- AuBGeO4 in I-4, tetragonal, in the unit cell of AgBGeO4: r2SCAN0 calculated min. direct gap 3.516 eV
- CuAl2-type Ta2Ni: vdW-DF lowest ω_opt(Γ) (< 0 if imaginary) 70.20 1/cm
- CsK2YNb2O8 in P-3m1, trigonal: SevenNet-l3i5 (machine-learned potential) C44 20.23 GPa, maximum zone-centre phonon frequency ω_max of the modelled cell 862.3 1/cm, ν (Hill average) 0.235, polycrystalline longitudinal elastic wave velocity vl 4.336 km s⁻¹, polycrystalline transverse sound velocity 2.551 km s⁻¹, Debye temperature from elastic wave velocities 313.1 K
- KNa2POS3 in Cm, monoclinic: DFT (r2SCAN) minimum first-shell coordination distance d_min of O 1.531 Å, longest O–neighbour distance in the first coordination sphere 1.531 Å
- ScRh2NiB in P4/mmm, tetragonal: PBEsol+DMFT long-time d-shell moment in the paramagnet (maximum over sites) 0.000 Bohr magnetons, highest instantaneous on-site magnetic moment of the d electrons 1.188 Bohr magnetons
- TaIr2Cu in P4/mmm, on the lattice of TaCo2Cu: DFT (LDA) calculated band gap 0.0 eV
- In2AlGaSe4 in I-42m, tetragonal: rVV10 mean atomic volume 27 Å3/atom
- AlB2 in P6/mmm, hexagonal: DFT-PBEsol unit-cell parameter a 3.000 Å, c 3.266 Å, ρ 3.170 g/cm^3, average nearest-neighbor distance 1.948 Å; vs experiment: a = 3.006, c = 3.247 Å (AlB2 type), density 3.17 g/cm³ (hexagonal, X-ray density)
- Ag2Sb2O7 in C2/m, monoclinic: DFT (r2SCAN) calculated band gap 0.0 eV
- CsLiI2 in P4/nmm, tetragonal, -3% uniaxial deformation along [001]: PET-OMat-S (machine-learned potential) strain energy 2.552 meV atom⁻¹, uniaxial stress σ (positive in tension) -0.664 GPa
- Cu2ZnGeTeS3 in Cm, monoclinic: DFT (r2SCAN) heat of formation -0.5 eV/atom
- K2NiF4-type Ba2ZrO4, at 9 gigapascals: hybrid DFT (HSE06) calculated min. direct gap 4.830 eV
- TiV2Sb in P42/mmc, tetragonal: hybrid DFT (HSE06) mean atomic volume 15 Å3/atom
- TiAgGa2 in P4/mmm, tetragonal: optB86b-vdW calculated band gap 0.0 eV
- NiCu in Pm-3m, cubic, in the unit cell of PdCu: DFT-PBEsol (remark: without LO-TO splitting) top zone-centre optical mode 188 1/cm
- Mg2MnHgTe4 in P3m1, trigonal: M11 (remark: not the ground state) calculated band gap 5.4 eV